Computed values

crystal  symmetry  functional  result
CaCO3  Ama2  DFT (r2SCAN)  minimum C–O interatomic distance 1.28 Å; minimum Ca–O interatomic distance 2.35 Å
hexagonal Fe$_{3}$W$_{4}$  P6/mmm, No. 191  DFT (r2SCAN)  nearest-neighbour spacing d(Fe–Fe) 2.38 Å; nearest-neighbour spacing d(W–W) 2.41 Å
tetragonal cesium thallium trichloride  I4/m, No. 87  r2SCAN+rVV10  minimum Tl–Cl interatomic distance 2.60 Å; minimum Cs–Cl interatomic distance 3.55 Å
PdAuSn4  P21/c  DFT (r2SCAN)  minimum Pd–Sn interatomic distance 2.69 Å; minimum Au–Sn interatomic distance 2.74 Å
tetragonal Ga$_{4}$Ni$_{4}$Ca  P4$_{2}$/nmc, No. 137  DFT (r2SCAN)  minimum Ni–Ga interatomic distance 2.37 Å; minimum Ca–Ga interatomic distance 3.01 Å
hexagonal Rh$_{2}$SbTe  P-6m2, No. 187  DFT (r2SCAN)  minimum Rh–Sb interatomic distance 2.70 Å; minimum Rh–Te interatomic distance 2.72 Å
tetragonal In$_{4}$Au$_{3}$K  P4/mmm, No. 123  DFT (r2SCAN)  nearest-neighbour spacing d(Au–Au) 2.77 Å; minimum Au–In interatomic distance 2.80 Å; minimum K–Au interatomic distance 3.60 Å
SrCoF6  R-3  r2SCAN+U  minimum Co–F interatomic distance 1.78 Å; minimum Sr–F interatomic distance 2.47 Å
CsLiCoBr4  P21/m  r2SCAN+U+rVV10  minimum Co–Br interatomic distance 2.38 Å; minimum Li–Br interatomic distance 2.49 Å; minimum Cs–Br interatomic distance 3.50 Å
monoclinic Fe$_{2}$LiBr$_{6}$  C2/c, No. 15  r2SCAN+U+rVV10  minimum Fe–Br interatomic distance 2.36 Å; minimum Li–Br interatomic distance 2.49 Å
monoclinic Ni$_{3}$YGe$_{2}$  C2/m, No. 12  DFT (r2SCAN)  minimum Ni–Ge interatomic distance 2.29 Å; minimum Y–Ge interatomic distance 2.93 Å
PdZn2  C2/c  DFT (r2SCAN)  minimum Pd–Zn interatomic distance 2.61 Å
tetragonal Ga$_{2}$RhRuY  I-4m2, No. 119  DFT (r2SCAN)  minimum Rh–Ga interatomic distance 2.43 Å; minimum Ru–Ga interatomic distance 2.43 Å; minimum Y–Ru interatomic distance 3.21 Å
orthorhombic Ga$_{4}$Ba$_{3}$  Immm, No. 71  DFT (r2SCAN)  nearest-neighbour spacing d(Ga–Ga) 2.57 Å; minimum Ba–Ga interatomic distance 3.48 Å
orthorhombic Au$_{2}$Ir$_{4}$B$_{3}$  Amm2, No. 38  DFT (r2SCAN)  minimum Ir–B interatomic distance 2.11 Å; nearest-neighbour spacing d(Au–Au) 2.81 Å
orthorhombic Ga$_{2}$Pt$_{5}$Sr  Immm, No. 71  DFT (r2SCAN)  minimum Pt–Ga interatomic distance 2.45 Å; minimum Sr–Ga interatomic distance 3.22 Å